DFT results

1. Ti2CN in C2/m, no. 12, -3% [100] uniaxial strain: GFN1-xTB (tight binding) energy relative to the unstrained cell 8.680 meV/atom, uniaxial stress, positive in tension -10.11 GPa
2. ScPt5P in P4/mmm: PBEsol volume 15.3 Å³/atom
3. YB6 in Pm-3m, +1% biaxial strain in the (110) plane: vdW-DF-cx density of states within about 0.2 eV of the Fermi level 0.124 states/eV per atom
4. Sn4GeSiC2 in Pm, no. 6, +1.5% [100] uniaxial strain: r2SCAN volume 22.6 Å³/atom
5. MnFeCo2Pd4 in Pmm2: PBEsol density of states within about 0.2 eV of the Fermi level 0.779 states/eV per atom, spin polarisation near the Fermi level -44.89 %, largest spin moment on one atom 3.719 μB
6. 2H delafossite AlCuO2, strained +2.25% in shear between [1-100] and [0001]: PBEsol+D3(BJ) energy relative to the unstrained cell 0.522 meV/atom, shear stress 0.764 GPa
7. Mn3TaZr2 in P4/mmm, no. 123, +0.8% [001] uniaxial strain: PBEsol (remark: doubtful) spin polarisation near the Fermi level -29.06 %
8. Ba2SiS4 in Ama2: SevenNet-0 (machine-learned potential) energy of formation -1.62 eV/atom
9. Ca4As2HBr in R-3m, R-3m order with 20% unlike pairs: PET-OMat-S (machine-learned potential) volume 26.9 Å³/atom
10. C2H8IN in C2/m, at 3 GPa: r²SCAN+D3(BJ) longest distance from H to its first shell of neighbours 1.086 Å, change in volume -15.83 %
11. MoKCs2Br6 in Fm-3m, no. 225: r2SCAN hole mass (harmonic mean over directions) 2.818 m_e, shear modulus (Hill average) 8.10 GPa, Young's modulus (Hill average) 21.03 GPa, elastic constant C11 41.57 GPa, elastic constant C12 5.31 GPa, elastic constant C44 4.39 GPa
12. V4Cu in Fmmm, at 12 GPa: PBEsol bulk modulus 239 GPa
13. KGaSiS4 in C2: PBEsol mean electron mass 0.78 m_e
14. BaMoBiO6 in P312: r2SCAN theoretical band gap 0.00 eV
15. stannite Cu2ZnSiTe4 in I-42m, -3% biaxial strain in the (110) plane: evGW0@r²SCAN theoretical band gap 0.48 eV; vs measured: unstrained Cu2ZnSiTe4 (tetragonal, I-42m): band gap 1.47 eV
16. C10H6As4O4 in Fmmm, no. 69: SCAN+rVV10 energy of formation -0.12 eV/atom